Computed values

compound & symmetry & functional & elastic constant C44 [GPa] & Poisson's ratio (Hill average) & longitudinal speed of sound in a polycrystal [km/s] & transverse speed of sound in a polycrystal [km/s] & elastic Debye temperature [K] \\
\hline
LiBS2 & I-42d & PET-OMat-S+D3(BJ) (machine-learned potential) & 55.42 & 0.286 & 7.212 & 3.946 & 540.5 \\